Simulation summary

[r2SCAN molecular dynamics] pristine W(100), one impact of a neutral 25 eV He atom, incident along the normal, on a line that passes 1.86 Å from W at the top and 1.91 Å from W at the top, slab at 0 K (remark: not checked against measurements; one trajectory, not a mean): relaxed depth of the He that stays below the host's highest atom, negative above it = 5.4 Å, distance from the He that stays to the nearest W atom (after relaxing) = 1.91 Å, number of original slab bonds still broken between the remaining atoms after relaxation = 0.00